First-principles data

- orthorhombic Na5AuO5C (No. 25): r2SCAN meta-GGA E_form -1.5 eV/atom
- triclinic intermetallic Ni4CuZn7 (No. 2): r2SCAN meta-GGA E_form -0.1 eV/atom
- orthorhombic intermetallic SrNiZn2Ga (No. 44): r2SCAN meta-GGA E_form -0.3 eV/atom
- rhombohedral potassium cerium yttrium sulfide (K4CeY3S8) (No. 166): r2SCAN+rVV10 E_form -2.2 eV/atom
- Ba5Zn5In (P-6m2): r2SCAN meta-GGA E_form -0.3 eV/atom
- K3Sr2WO6 (P-1): r2SCAN+U E_form -2.4 eV/atom
- rhombohedral cesium yttrium plutonium oxide (Cs3Y3PuO8) (No. 166): r2SCAN+U E_form -3.1 eV/atom
- Cs2ThBr4Cl2 (C2/m): r2SCAN+rVV10 E_form -2.2 eV/atom
- tetragonal Mg2Na2AsP (No. 99): r2SCAN meta-GGA E_form -0.8 eV/atom
- tetragonal intermetallic Sc3MnCu2 (No. 123): r2SCAN meta-GGA E_form -0.2 eV/atom
- Ca3Si2O6(OH)2·2H2O (Cc): r2SCAN meta-GGA E_form -2.3 eV/atom; vs measured: Ca3Si2O7(H2O)3 (phase not stated): formation enthalpy -1143.2 kcal/mol (single crystal, 298 K)
- C9H7BN10 (P-1): r2SCAN+rVV10 E_form 0.1 eV/atom
- monoclinic uranium zirconium carbide (U3ZrC4) (No. 13): r2SCAN meta-GGA E_form -0.4 eV/atom
- Ba2Pd6GeTe (C2/m): r2SCAN meta-GGA E_form -0.7 eV/atom
- Cs2NpNb3O12 (R-3m): r2SCAN meta-GGA E_form -2.8 eV/atom
- tetragonal thallium silver calcium fluoride (TlAgCaF6) (No. 102): r2SCAN meta-GGA E_form -2.5 eV/atom
- monoclinic hafnium niobium telluride (HfNbTe4) (No. 10): r2SCAN+rVV10 E_form -0.7 eV/atom
- Tl4PoSe5 (I4/m): r2SCAN+rVV10 E_form -0.3 eV/atom
- MnTiO3 (C2/m): r2SCAN+U E_form -2.8 eV/atom; vs measured: MnTiO3 (pyrophanite, R-3): formation enthalpy -1358.6 kJ/mol, or -2.8162 eV/atom (298.15 K)
- DyZn5 (P6/mmm): r2SCAN meta-GGA E_form -0.3 eV/atom
- orthorhombic intermetallic Ca5Rh2Au2 (No. 64): r2SCAN meta-GGA E_form -0.5 eV/atom
- Ra3Ti3O8 (P-1): r2SCAN+U E_form -3.1 eV/atom
- rhombohedral niobium sulfide (NbS2) (No. 166): r2SCAN+rVV10 E_form -1.2 eV/atom; vs measured: NbS2 (phase not stated): formation enthalpy -356 kJ/mol (298.15 K)
- LiSrTeBr (R-3m): r2SCAN+rVV10 E_form -1.8 eV/atom